Calculated properties

Si2Te3 [P-31m]
functional: OFR2
remark: doubtful: it includes the strain energy of another functional's geometry
formation energy per atom: 0.00 eV atom⁻¹
lab value: Si2Te3 (P-31c): formation enthalpy = -18.6 kcal/mol (298 K)

C7H8N4Te [P21], -3% biaxial strain in the (010) plane, other dimensions held
functional: r²SCAN+D3(BJ)
theoretical lowest direct band-gap energy E_dir: 1.653 eV

AlCd8 [I4/mmm]
functional: GGA-PBEsol
softest optical mode frequency at q = 0 (negative if unstable): 49.52 cm^-1

GaHf2N [P63/mmc]
functional: rVV10
remark: doubtful: it includes the strain energy of another functional's geometry
formation energy per atom: -1.11 eV atom⁻¹